{"compound": "BeNH2Br", "space_group": "#20", "method": "r2SCAN+rVV10", "calculated monolayer Eg,dir − Eg [eV]": 0.00, "ionisation energy of a free-standing layer [eV]": 6.97, "vacuum potential step across an isolated monolayer [eV]": 0.00, "calculated band gap shift of the free-standing single layer relative to the bulk [eV]": 0.30, "total magnetic moment per area of an isolated single layer [μB per nm²]": 0}
{"compound": "mercury aluminum telluride HgAl2Te4", "space_group": "#12", "method": "r2SCAN+rVV10", "calculated monolayer Eg,dir − Eg [eV]": 0.12, "ionisation energy of a free-standing layer [eV]": 5.39, "vacuum potential step across an isolated monolayer [eV]": 0.00, "calculated band gap shift of the free-standing single layer relative to the bulk [eV]": 0.18, "total magnetic moment per area of an isolated single layer [μB per nm²]": 0}